Simulation summary

We ran HSEsol on orthorhombic Al4Ni2IrRu (Pmm2, no. 25) and found that its calculated Eg is 0.00 eV.
We ran DFT-HSE06 on rhombohedral Al5P4Sb (R3m, no. 160) and found that its calculated Eg is 0.58 eV.
We ran HSEsol on In5N2PAs2 (R3m) and found that its calculated Eg is 0.00 eV.
We ran DFT-HSE06 on rhombohedral Mg2SeTe (R-3m, no. 166) and found that its calculated Eg is 1.14 eV.
We ran DFT-HSE06 on tetragonal AgTmTe2 (P-42_1m, no. 113) (remark: doubtful) and found that its calculated Eg is 0.89 eV.
We ran DFT-HSE06 on orthorhombic Ga2AlRh3Ir3Sc3 (Imm2, no. 44) and found that its calculated Eg is 0.00 eV.
When tetragonal Al4CuRh (P4/mcc, no. 124) is calculated with DFT-HSE06, the calculated Eg is 0.00 eV.
We ran HSE12s on MgYNO (P4/mmm) and found that its calculated Eg is 2.34 eV.